Computed values

r2SCAN+rVV10 with HSE06 band edges gives Fm-3m Au(111) on R-3m B(10-11) (remark: this method failed a lab check: a barrier's change between two metals on one substrate) a Φ_Bn of 1.69 eV and a Φ_Bp of 0.368 eV.
r2SCAN+rVV10 with HSE06 band edges gives the AlInN2(010) [wurtzite (10-10)]/ZnGeN2(100) heterojunction a valence band discontinuity ΔE_v (positive if higher in AlInN2) of 0.0800 eV and a conduction band discontinuity ΔE_c (positive if higher in AlInN2) of -0.669 eV.
r2SCAN+rVV10 predicts that LaCuOS(101) with a Co2MnSi(211) overlayer has a shortest nearest-neighbour distance across the interface of 1.74 Å and an interface dipole of 0.284 eV.
r2SCAN+rVV10 with HSE06 band edges gives the GaP(110)/Ga2Se3(010) heterojunction a valence band discontinuity ΔE_v (positive if higher in GaP) of 0.576 eV and a conduction band discontinuity ΔE_c (positive if higher in GaP) of 0.733 eV.
r2SCAN predicts that Cd9O2S7 (P-4m2) has a total magnetic moment per atom of 0.00 μB per atom.
r2SCAN+rVV10 gives Ta2C(01-11) with a PtCoO2(01-12) overlayer a work of separation per unit area of 3.19 J m-2, a shortest nearest-neighbour distance across the interface of 2.00 Å and a contact potential difference Φ(PtCoO2) − Φ(Ta2C) of 0.422 eV.
r2SCAN+rVV10 predicts that Fm-3m TiN(100) on 4H SiC(10-10) has a shortest nearest-neighbour distance across the interface of 1.80 Å and an interface dipole of -2.09 eV.
r2SCAN+rVV10 predicts that rhombohedral Ga2O3(01-12) with a TeO3(01-12) overlayer, lattice match 2 has a work of separation per unit area of 2.18 J m-2, a shortest nearest-neighbour distance across the interface of 1.86 Å and an interface dipole of 2.16 eV.
r2SCAN+rVV10 predicts that MgBr2(0001) with a KF(100) overlayer has a work of separation per unit area of 0.170 J m-2, a shortest nearest-neighbour distance across the interface of 3.34 Å and an interface dipole of -0.0712 eV.
r2SCAN+rVV10 with HSE06 band edges gives Fm-3m TaN(100) on I41/amd HfSiO4(110) (remark: this method failed a lab check: a barrier's change between two metals on one substrate) a Φ_Bn of 1.50 eV and a Φ_Bp of 5.79 eV.
r2SCAN+rVV10 with HSE06 band edges gives the HfO2(010) (Pbca)/AlN(11-20) heterojunction a valence band discontinuity ΔE_v (positive if higher in HfO2) of -0.970 eV and a conduction band discontinuity ΔE_c (positive if higher in HfO2) of -0.605 eV.
r2SCAN+rVV10 with HSE06 band edges predicts that the Au(111)/NaI(100) interface, lattice match 2 (remark: this method failed a lab check: a barrier's change between two metals on one substrate) has a Φ_Bn of 2.65 eV and a Φ_Bp of 1.82 eV.
r2SCAN predicts that Ta3Co (P4/mmm) has a density of 15.31 g/cm³, an energy relative to competing phases of 79 meV/atom, a cohesive energy per atom of 7.21 eV atom⁻¹ and an electronic DOS g(E_F) of 0.68 per eV per atom.
HSE06 predicts that TlInTeO6 (P321) (carriers: electrons) (remark: or more) has a smallest HSE06 direct gap between the first and second conduction bands near the band edge of 3 eV.
r2SCAN+rVV10 predicts that KF(100) with a ScSe(100) overlayer, lattice match 2 has a shortest nearest-neighbour distance across the interface of 2.14 Å and an interface dipole of 3.21 eV.
r2SCAN+rVV10 gives rhombohedral CuAlO2(01-12) with a Cr3C2(100) overlayer (remark: this method failed a lab check: work of separation) a work of separation per unit area of 2.28 J m-2.